OFR2 gives rhombohedral Ca₄Pd₂Au intermetallic (R3̄m) a N(E) within ~0.4 eV of EF of 0.506 states/eV per atom.
r2SCAN predicts that a neutral B interstitial in Sr2Pd2Zn3 (C2/m) (28-atom cell) has a N(E) within ~0.4 eV of EF of 0.408 states/eV per atom.
PBEsol gives a neutral N vacancy (site 1 of 4) in TaNb2N3 (P-3m1) (48-atom cell) a N(E) within ~0.4 eV of EF of 0.277 states/eV per atom.
HSEsol gives rhombohedral chromium carbide Cr₃C₂ (R3̄c) a N(E) within ~0.4 eV of EF of 0.760 states/eV per atom.
PBEsol predicts that PtCoNiCuRu4 (I4mm) has a N(E) within ~0.4 eV of EF of 1.308 states/eV per atom, a near-EF spin polarization of -8.80 %, a maximum site-projected spin moment of 1.159 μB and a mixing energy relative to PtNi₂CuRu₄ and PtCo₂CuRu₄ in the P4mm structure of 8.276 meV atom⁻¹.
optB88-vdW predicts that RuNi3Ge2 (Pmc21) has a N(E) within ~0.4 eV of EF of 0.664 states/eV per atom.
WC predicts that Sb incorporated on the Al sublattice in khatyrkite (Al₂Cu) (dopant: Sb, 3.12%) has a N(E) within ~0.4 eV of EF of 0.307 states/eV per atom.
HSE06 predicts that a neutral Zr vacancy in CaZrFe4Si4 (P4/mmm) (40-atom cell) (remark: doubtful) has a N(E) within ~0.4 eV of EF of 0.316 states/eV per atom and a total spin magnetic moment of the cell of 17.79 μB.
HSE06 predicts that Al incorporated on the Mg sublattice (next to 4 Ir and 10 Mg) in trigonal Mg₆Ir₂Ag intermetallic (P3̄m1) (1 out of 24) has a N(E) within ~0.4 eV of EF of 0.343 states/eV per atom.
BLYP gives tetragonal Y₈Sn₅Bi intermetallic (I4̄) a N(E) within ~0.4 eV of EF of 0.699 states/eV per atom.
rSCAN gives Au incorporated on the Ti sublattice in corundum-type Ti₂O₃ (R3̄c) (dopant: Au, 25%) a N(E) within ~0.4 eV of EF of 0.669 states/eV per atom.
HISS gives Sb incorporated on the Si sublattice in orthorhombic Bi1 Sc5 Si2 (Fmmm) (1 out of 8) a N(E) within ~0.4 eV of EF of 0.765 states/eV per atom.